Q: What does PBEsol give for Fe2PtPd [Pmmm]?
A: The volume per atom is 13 Å³ per atom.